Computed values

We ran r²SCAN+rVV10 on SiHMe3 adsorbed on bare bixbyite Y2O3(111) (coverage 0.52 per nm², intact) (remark: at best metastable, as a reacted form is lower in r2SCAN+rVV10) and found that its shortest bond from adsorbate H to surface Y is 2.56 Å, its largest change in Si-H bond length on adsorption is 0.021 Å and its largest change in Si-C bond length on adsorption is -0.013 Å.